orthorhombic ZnSnN2 (No. 33)
functional: r2SCAN+rVV10
modulus of rigidity (G): 69 GPa
modulus of elasticity in tension: 181 GPa

KSr3Ti2Ta2O12 (P-4m2)
functional: r2SCAN
modulus of rigidity (G): 115 GPa
modulus of elasticity in tension: 287 GPa

orthorhombic SiO2 (No. 70)
functional: r2SCAN
modulus of rigidity (G): 59 GPa
modulus of elasticity in tension: 149 GPa
experimental value: SiO2 (amorphous, glass): shear modulus = 31 GPa; SiO2 (amorphous, silica glass): Young's modulus = 76 GPa

CsSi8H (P21/m)
functional: r2SCAN
modulus of rigidity (G): 46 GPa
modulus of elasticity in tension: 111 GPa

tetragonal AgGaGeSiP4 (No. 82)
functional: r2SCAN
modulus of rigidity (G): 50 GPa
modulus of elasticity in tension: 126 GPa

rhombohedral TiNb2MoB4C2 (No. 160)
functional: PBEsol
modulus of rigidity (G): 182 GPa
modulus of elasticity in tension: 455 GPa

WCrSi4 (P6422)
functional: r2SCAN
modulus of rigidity (G): 165 GPa
modulus of elasticity in tension: 397 GPa

triclinic Hf2ON2 (No. 1)
functional: r2SCAN
modulus of rigidity (G): 108 GPa
modulus of elasticity in tension: 280 GPa

hexagonal MnPo (No. 194)
functional: r2SCAN
modulus of rigidity (G): 20 GPa
modulus of elasticity in tension: 52 GPa

MgTe (Pnnm)
functional: r2SCAN+rVV10
modulus of rigidity (G): 11.3 GPa
modulus of elasticity in tension: 29.1 GPa

cubic Be3P2 (No. 198)
functional: r2SCAN+rVV10
modulus of rigidity (G): 59 GPa
modulus of elasticity in tension: 146 GPa

cubic LiCa2In (No. 225)
functional: r2SCAN
modulus of rigidity (G): 20 GPa
modulus of elasticity in tension: 50 GPa